Calculated properties

* Al5 Au1 Mo1 Ta1 (Pmm2, No. 25): PET-MAD-S 1.6 (machine-learned potential) atomic volume 15.5 Å³ per atom
* LaAu3O4 (Pm-3n): SevenNet-0 (machine-learned potential) atomic volume 14.9 Å³ per atom
* Co2 Nb1 Pt1 (Fm-3m, No. 225): LAK atomic volume 14.6 Å³ per atom
* Ag8 Fe1 (I4/mmm, No. 139): DFT-LDA magnetic moment 0.32 μB per atom